Calculated properties

InSc2Y2N5 [C2] by MACE-MPA-0 (machine-learned potential) -> formation energy -1.39 eV/atom
PtAg2Sr [Cmcm] by LDA -> formation energy -0.34 eV/atom
Cd2Hg2SSe3 [R3m] by HSE (remark: doubtful: it includes the strain energy of another functional's geometry) -> formation energy -0.52 eV/atom
Ag2Cu2O3 [I41/amd] by GGA-PBEsol (remark: doubtful) -> formation energy -0.37 eV/atom
LaYSiN2O2 [P3m1] by SevenNet-0 (machine-learned potential) -> formation energy -1.92 eV/atom
NiPt2CoMn2 [P4mm] by r2SCAN+rVV10 (remark: not the ground state; doubtful: it includes the strain energy of another functional's geometry) -> formation energy -0.35 eV/atom
Ga2Ag3Sr [P6/mmm] by LDA -> formation energy -0.29 eV/atom
WNiP2 [P6_3/mmc] by r²SCAN -> formation energy -0.51 eV/atom